DFT results

When TiO<sub>2</sub>:Zn,Ta (rutile, 4 Zn_Ti + 8 Ta_Ti in 12 f.u.) (lowest arrangement found, stress-free, space group P42/mnm) is calculated with r²SCAN+rVV10 (remark: not checked against measurements), the mean Ta–X distance (X = bonded atom) is 1.983 Å, the shortest Ta bond length is 1.975 Å, the effective co-ordination number of tantalum is 6, the largest deviation of Ta from its ideal lattice site is 0.01 Å, the mean Zn–X distance (X = bonded atom) is 2.103 Å and the shortest Zn bond length is 2.074 Å.